DFT results

We ran DD-PBE0 on HSE06 geometries on interstitial K in alpha-quartz SiO2 (P3221) (charge 0, spin 1/2, about C1 symmetry, nucleus: K with 7 O at 2.40 to 2.76 Å, part of the defect, 2.93 Å from the atom with the most spin) (remark: this charge is never the stable one) and found that its ³⁹K nuclear quadrupole coupling constant (NQCC), eQV_zz/h is -5.17 MHz and its Voronoi atomic spin population ρ is 0.002 electrons.